According to PBEsol on r2SCAN geometries, Fe on N's site in Ta4N5 in I4/m (the lowest of the inequivalent sites, rich limits set by the pure elements or spontaneous vacancies, ignoring other compounds) (remark: not checked against measurements) has a solution energy of Fe under Ta-rich conditions, relative to bulk Fe of 1.10 eV and a solution energy of Fe under N-rich conditions, relative to bulk Fe of 3.37 eV.
At the r2SCAN level, Cl trapped at a vacancy of Ni in Ni2Al3 in P-3m1 (Cl next to 4 Al, including the vacancy's formation, Cl taken from HCl with release of H2, removed Ni referred to the pure element) (remark: not checked against measurements) shows a solution energy E$_{sol}$ excluding zero-point energy of 3.61 eV and a heat of solution with zero-point correction of 3.60 eV.
At the PBEsol on r2SCAN geometries level, an excess Bi atom in non-crystalline Pd$_{80}$Si$_{20}$ (relaxed from the largest voids, mean over sites) (remark: not checked against measurements; a learned potential made the glass) shows an incorporation energy with respect to bulk Bi of 0.10 eV and a solution energy at the saddle point of the lowest-barrier hop, relative to bulk Bi of 1.00 eV.
At the DD-PBE0 on r2SCAN geometries level, an excess Rh atom in non-crystalline TiO$_2$ (charge +2, Fermi level at mid-gap, mean over cells' lowest sites) (remark: not checked against measurements; a learned potential made the glass) shows an insertion energy relative to an isolated Rh atom of -4.91 eV.
At the r2SCAN level, the In$_\text{Nb}$ defect in diniobium nitride (Nb$_2$N) in P$\bar{3}$1m (rich limits set by the pure elements or spontaneous vacancies, ignoring other compounds) (remark: not checked against measurements) shows a solution energy of In under Nb-rich conditions, relative to bulk In of 2.87 eV and a solution energy of In under N-rich conditions, relative to bulk In of 1.29 eV.
At the r2SCAN+rVV10 on rescaled r2SCAN geometries level, the Cl$_\text{i}$ defect in hafnium diboride (HfB$_2$) in P6/mmm (most stable site, Cl taken from HCl with release of H2) (remark: not checked against measurements) shows a solution energy E$_{sol}$ excluding zero-point energy of 13.17 eV and a ZPE-corrected solution energy (ZPE from r2SCAN) of 13.22 eV.
According to r2SCAN+rVV10, one Ar atom in amorphous-phase CaMgSi$_2$O$_6$ (at one cell's lowest site, centred 2.59 Å from the nearest atom of the undisturbed glass, closest contact Ar to O 2.83 Å) (remark: not checked against measurements; a learned potential made the glass) has an incorporation energy E$_{inc}$ (free-gas reference, negative means bound) of 0.28 eV and a zero-point vibrational energy (ZPVE) correction to the solution energy of 0.03 eV.
According to PBEsol on r2SCAN geometries, Cd on Mo's site in MoSi2 in I4/mmm (rich limits set by the pure elements or spontaneous vacancies, ignoring other compounds) (remark: not checked against measurements; may not be converged with the cell's size) has a solution energy of Cd under Mo-rich conditions, relative to bulk Cd of 4.82 eV and a solution energy of Cd under Si-rich conditions, relative to bulk Cd of 3.02 eV.
At the optB86b-vdW on r2SCAN geometries level, the Cu$_\text{Si}$ defect in palladium silicide (Pd$_2$Si) in P$\bar{6}$2m (the lowest of the inequivalent sites, rich limits set by the pure elements or spontaneous vacancies, ignoring other compounds) (remark: not checked against measurements) shows a solution energy of Cu under Pd-rich conditions, relative to bulk Cu of -0.34 eV and a solution energy of Cu under Si-rich conditions, relative to bulk Cu of 1.68 eV.
At the RPBE on rescaled r2SCAN geometries level, interstitial Br in TiSi2 in Cmcm (most stable site, Br takes a site of Si and pushes that atom out, Br next to 6 Ti and 7 Si, host Si displaced off the lattice sites, Br taken from Br2 gas) (remark: not checked against measurements; the lowest interstitial has a host atom off its site, which may take a high barrier to reach) shows a solution energy E$_{sol}$ excluding zero-point energy of 7.24 eV and a ZPE-corrected solution energy (ZPE from r2SCAN) of 7.26 eV.
At the PBEsol on r2SCAN geometries level, an excess Sn atom in non-crystalline WSi$_2$ (relaxed from the largest voids, mean over sites) (remark: not checked against measurements; a learned potential made the glass) shows an incorporation energy with respect to bulk Sn of 1.01 eV.
According to PBEsol on r2SCAN geometries, an excess Ag atom in non-crystalline Al$_3$O$_3$N (charge +1, Fermi level at mid-gap, mean over cells' lowest sites) (remark: not checked against measurements; a learned potential made the glass) has an incorporation energy with respect to bulk Ag of 1.55 eV and an insertion energy relative to an isolated Ag atom of -1.53 eV.
According to optB86b-vdW on r2SCAN geometries, the Bi$_\text{N}$ defect in divanadium nitride (V$_2$N) in P$\bar{3}$1m (the lowest of the inequivalent sites, rich limits set by the pure elements or spontaneous vacancies, ignoring other compounds) (remark: not checked against measurements) has a solution energy of Bi under V-rich conditions, relative to bulk Bi of 7.47 eV and a solution energy of Bi under N-rich conditions, relative to bulk Bi of 10.75 eV.
According to optB86b-vdW on r2SCAN geometries, the Bi$_\text{C}$ defect in niobium carbide (NbC) in Fm$\bar{3}$m (remark: not checked against measurements) has a solution energy of Bi relative to bulk Bi and diamond of 8.76 eV.
At the r2SCAN+rVV10 level, one N2 molecule in amorphous Y2Si2O7 (at one cell's lowest site, centred 2.39 Å from the nearest atom of the undisturbed glass, closest contact N to O 2.54 Å) (remark: not checked against measurements; a learned potential made the glass) shows an incorporation energy E$_{inc}$ (free-gas reference, negative means bound) of 0.49 eV and a zero-point vibrational energy (ZPVE) correction to the solution energy of 0.07 eV.
According to r2SCAN, an excess Ni atom in non-crystalline Al$_3$O$_3$N (charge +2, Fermi level at mid-gap, mean over cells' lowest sites) (remark: not checked against measurements; a learned potential made the glass; the glass settled further in some cells) has an incorporation energy with respect to bulk Ni of 2.35 eV and an insertion energy relative to an isolated Ni atom of -2.24 eV.